Simulation summary

| crystal | case | functional | remark | Zn 2p3/2 XPS peak position on a binding-energy scale zeroed at the adsorbate-free surface's vacuum level and calibrated with one measured line [eV] |
|---|---|---|---|---|
| pristine am-InGaZnO4 surface | surface Zn atom (bonded to 3 O, and to Cl of the adsorbate; 1.7 Å below the adsorbate-free surface's top heavy atom) beside reacted SiH2Cl2 (split into ClH2Si (on O and Zn) and Cl (on Ga)), adsorption density 0.86 nm⁻² | PBEsol ΔSCF on r2SCAN+rVV10 geometries | its lab check passed, but had no case like this; one small patch, and a learned potential made the glass; its calibration, in a metal, may not carry over; other products may be lower | 1027.51 |